Computed values

When a Ga atom (bonded to 4 O; 3.28 Å from the defect) at interstitial H (charge -1; as H on metal; nearest metals In at 1.8 Å, Zn at 2.7 Å, Zn at 2.7 Å, Ga at 2.9 Å and Ga at 3.3 Å) in underdense amorphous InGaZnO$_4$ of density 5.24 g/cm³ is calculated with r²SCAN (remark: not checked against measurements; a learned potential made the glass; usually not the lowest form at this charge; without the cell's charged background, about 0.2 eV higher per unit of positive charge; with the core hole its sign may differ), the initial-state chemical shift of the Ga 1s binding energy from its mean in the defect-free film is 0.15 eV and the Ga 1s binding energy shift in the initial-state approximation, relative to the same atom without the defect is -0.27 eV.